Computed values

According to ωB97M-V//r2SCAN+rVV10, the reaction O-H* + BuCCH → O-(BuCCH·H)* (BuCCH = 1-hexyne) on amorphous SiO₂ film surface with an areal OH density of 4.1/nm² (1.45 nm² cell) (remark: r2SCAN+rVV10 missed its lab check on barriers; one patch of a glass that a learned potential made; the slab has a lower form) has an activation energy E_a referenced to the adsorbed state of 1.86 eV and an apparent barrier (transition state vs. separated reactants) of 0.89 eV. At the HSE06-D3(BJ)//r2SCAN+rVV10 level, the etch step (*Si)(*SiH)2SiCl + H2O(g) → (*Si)(*SiH)SiCl(OH) + *SiH2 (H2O breaking the Si-Si chain bond) on H-terminated Si(110) (one H per surface Si atom) (1.25 nm² cell) (remark: r2SCAN+rVV10 missed its lab check on barriers) shows a forward barrier from the adsorbed state of 2.61 eV, an E(TS) − E(separated reactants) of 2.44 eV and a reverse barrier of 1.80 eV.